DFT-r2SCAN gives TiFe2Al5 (space group I4/mmm) an average volume per atom of 14.1 Å³/atom.
DFT-r2SCAN gives BaMg4Si2 (space group Cmmm) an ωp of 3.96 eV, a square root of the mean-square Fermi velocity of 7.22 ×10⁵ m/s, a resistivity–mean free path product (ρλ) of 23.7 ×10⁻¹⁶ Ω m², a plasma frequency along the direction where it is lowest of 3.42 eV, a highest plasma frequency ωp in any direction of 4.67 eV and a product of bulk resistivity and mean free path (ρ0λ) along the optimal axis of 17.8 ×10⁻¹⁶ Ω m².
DFT-r2SCAN gives La2RhCuGe2 (space group P-6m2) an imaginary part of the interband dielectric function at 3 eV of 11 and an imaginary part of the interband dielectric function at 5 eV of 8.2.
DFT-HSE06 predicts that La2PdPt3As4 (space group P-4m2) has a theoretical electronic band gap of 0.00 eV.
DFT-HSE06 gives YAcWO6 (space group P312) a theoretical smallest direct gap of 4.69 eV, a theoretical band-gap energy (incl. SOC) of 4.60 eV and a theoretical min. direct gap (incl. SOC) of 4.60 eV.
DFT-HSE06 gives Ac2PuO6 (space group Pnnm) a theoretical electronic band gap of 2.77 eV.
DFT-r2SCAN gives La6Pd5Pt (space group Immm) a nearest-neighbour bond length d(La–Pd) of 3.12 angstrom and a nearest-neighbour bond length d(La–Pt) of 3.14 angstrom.
r2SCAN shifted to the HSE06 gap gives Nd7O5(SeO3)4Cl3 (space group P-1) a principal refractive index at 589 nm (13° from b) of 1.88, a n (λ = 589 nm, E at 37° to a) of 1.96 and an index of refraction at 589 nm for light polarized 26° from the c-axis of 1.97.
DFT-r2SCAN predicts that Rh2Ir (space group P-3m1) has an imaginary part of the interband dielectric function at 0.5 eV of 137, an imaginary part of the interband dielectric function at 0.75 eV of 75, an imaginary part of the interband dielectric function at 1 eV of 55, an imaginary part of the interband dielectric function at 1.25 eV of 47, an imaginary part of the interband dielectric function at 1.5 eV of 46 and an imaginary part of the interband dielectric function at 2 eV of 35.
DFT-r2SCAN gives Y3Ir8B6 (space group Fmmm) an imaginary part of the interband dielectric function at 3 eV of 15 and an imaginary part of the interband dielectric function at 5 eV of 9.5.
r2SCAN+rVV10 predicts that LaYO2Br2 (space group P4mm) has an average Bader charge of La of 2.08 e, an average Bader charge of Y of 2.21 e, an average Bader charge of O of -1.38 e and an average Bader charge of Br of -0.76 e.
r2SCAN+rVV10 predicts that La2GeBi (space group Cmcm) has a nearest-neighbour spacing d(Ge–Ge) of 2.92 angstrom and a nearest-neighbour bond length d(La–Bi) of 3.18 angstrom.
DFT-r2SCAN predicts that La4CoAu2 (space group C2/m) has a real part ε1 of the complex permittivity for 633 nm light of -5.6 and an absorptive part ε2 of the complex permittivity for 633 nm light of 17.
DFT-r2SCAN gives Cu2Al2SeS3 (space group C2) a bulk modulus of 84 GPa.
DFT-r2SCAN gives NdRh4B4 (space group P4_2/nmc) a DOS(EF) of 0.52 per eV per atom.
DFT-r2SCAN gives Sc3Ag2Al7 (space group R-3m) (remark: metallic, and in good metals electrons carry most of the heat) a bulk-to-shear modulus ratio of 1.51, a P-wave velocity VP of 6.64 km s⁻¹, a sound velocity vT (shear mode) of 3.94 km s⁻¹, a mean sound velocity vm of 4.36 km s⁻¹, a Debye temperature (ΘD) of 497 K and a theoretical minimum κL of 1.2 W/(m K).
DFT-r2SCAN gives YAl2 (space group Fd-3m) an elastic stiffness C11 of 189 GPa, an elastic stiffness C12 of 33.7 GPa and an elastic stiffness C44 of 62.9 GPa. As measured, YAl2 (Fd-3m) has a C11 of 171 GPa.
DFT-r2SCAN gives Sr2InSn2 (space group P4/mnc) a position of the reflectivity dip of 560 nm and a reflectance at the dip of 50 %.
r2SCAN+U gives V(BF4)2 (space group C2/c) an elastic stiffness C46 of -4.0 GPa.
r2SCAN+U predicts that NaTl2CeBr6 (space group P2_1/c) has a spontaneous magnetization of 0.034 T.
DFT-r2SCAN predicts that V5WRu4 (space group P4/mmm) has an ωp of 4.69 eV, a square root of the mean-square Fermi velocity of 3.63 ×10⁵ m/s, a resistivity–mean free path product (ρλ) of 8.99 ×10⁻¹⁶ Ω m², a plasma frequency along the direction where it is lowest of 4.01 eV, a highest plasma frequency ωp in any direction of 4.99 eV and a product of bulk resistivity and mean free path (ρ0λ) along the optimal axis of 7.92 ×10⁻¹⁶ Ω m².
DFT-r2SCAN predicts that Cr2FeC (space group Pnma) has a DOS(EF) of 0.57 per eV per atom.
DFT-r2SCAN predicts that V2CoNi (space group P4/mmm) has a bulk modulus of 213 GPa.
DFT-r2SCAN predicts that Ba3Y2OsO9 (space group P-3m1) has a DOS(EF) of 0.38 per eV per atom.